First-principles data

1. Ir$_3$Si$_2$ (space group P$\bar{3}$m1, No. 164): r2SCAN lattice parameter along the a axis 3.982 angstrom, unit-cell parameter c 5.134 angstrom, theoretical density 14.90 g cm⁻³, average nearest-neighbor distance 2.412 angstrom; vs lab value: Ir3Si2 (hexagonal, P63/mmc): density = 15.22 g/cm³
2. rhombohedral AlBi2CrO6 (space group R3, rhombohedral): HSE06 theoretical density 8.545 g cm⁻³, average nearest-neighbor distance 1.990 angstrom, lattice parameter along the a axis 5.437 angstrom, unit-cell parameter c 13.51 angstrom, average nearest-neighbor distance at the 6-coordinate Al site 1.925 angstrom